HSE06+BSE predicts that hexachlorobenzene (C6Cl6) has a binding energy of the lowest direct exciton of 1.323 eV and a refractive index at 589 nm with excitons of 1.959.
DFT (LDA) gives LaPbBi2 in P4/mmm a shear modulus (Hill average) of 21.94 GPa, a Young's modulus (Hill average) of 58.79 GPa, an elastic constant C11 of 76.47 GPa, an elastic constant C12 of 51.37 GPa, an elastic constant C13 of 52.62 GPa and an elastic constant C33 of 85.44 GPa.